| crystal | symmetry | system | method | remark | result |
|---|---|---|---|---|---|
| baddeleyite-type HfO2 | - | Mg_Hf–Mg_Hf, charge -2, atom: O with 1 O at 1.49 Å, 1 Mg at 2.04 Å and 1 Hf at 2.20 Å, 2.0 Å from the defect | HSE06 ΔSCF on r2SCAN geometries | such values missed their lab check | O 1s XPS chemical shift vs. the equivalent site in the defect-free crystal 1.90 eV; O 1s BE shift referenced to the mean over O sites in the pristine host 1.64 eV |
| HfSiO4 | I41/amd | B on Si's site next to La on Hf's site, charge 0, atom: O with 1 Si at 1.61 Å, 1 Hf at 2.16 Å and 1 La at 2.30 Å, 2.3 Å from the defect | r2SCAN ΔSCF | such values missed their lab check | O 1s core-level binding energy shift from the defect-free crystal -0.42 eV; initial-state O 1s binding-energy shift with respect to the pristine crystal -0.47 eV; core-hole screening component of the oxygen 1s XPS chemical shift vs. the defect-free crystal 0.05 eV |